Simulation summary

Within DFT-HSE06, the (010) surface plane of GaInN2 in Pmc2_1, No. 26 (N termination above Ga, from the bulk band edges) is found to have an electron affinity of 4.9 eV.

The (100) surface plane of As3PSn2Zn2 in C2, No. 5 (half a plane of As termination above ZnSn, from the bulk band edges) was studied in DFT-HSE06, where its electron affinity equals 4.3 eV.

The (10-14) surface plane of Bi2CaO6Pd in R3, No. 146 (O termination above 2 O, from the bulk band edges) was studied in DFT-r2SCAN, where its electron affinity equals 3.0 eV.

Within DFT-r2SCAN, the (110) surface plane of PZT 50/50 in P4mm, No. 99 (ZrTiO4 termination above Pb2O2, from the bulk band edges) is found to have an electron affinity of 2.5 eV.

Within DFT-HSE06, the (001) surface plane of K3NbS4 in Pnma, No. 62 (S termination above 2 K, from the bulk band edges) is found to have an electron affinity of 1.2 eV.

The (111) surface plane of cubic rubidium selenide (Rb termination above Se, from the bulk band edges) was studied in DFT-HSE06, where its electron affinity equals 0.8 eV.

The (10-1) surface of DyP5 in P21/m (ending in P over DyP2, from the bulk band edges) was studied in DFT-r2SCAN (remark: 4f levels left out), where its electron affinity equals 4.7 eV.

The (101) surface of Ti2Pt2GaBi in I-42d (ending in half a plane of Pt over TiBi, from the bulk band edges) was studied in DFT-r2SCAN, where its electron affinity equals 3.5 eV.

The (001) surface plane of Al4O15Sr6Y2 in C2, No. 5 (half a plane of Sr termination above O, from the bulk band edges) was studied in DFT-HSE06, where its electron affinity equals -1.1 eV.

The (201) surface plane of Mg3O4V in Cmmm, No. 65 (Mg3O4V termination above Mg3O4V, from the bulk band edges) was studied in r2SCAN+U, where its electron affinity equals -0.1 eV.

Within DFT-r2SCAN, the (110) surface of Ba7SrTi8O24 in I4mm (ending in half a plane of O over Ba3SrTi4O4, from the bulk band edges) is found to have an electron affinity of 4.0 eV.

Within DFT-r2SCAN, the (10-10) surface plane of BaGa4O7 in P6_3/m, No. 176 (BaGa2O4 termination above Ga4O6, from the bulk band edges) is found to have an electron affinity of 2.8 eV.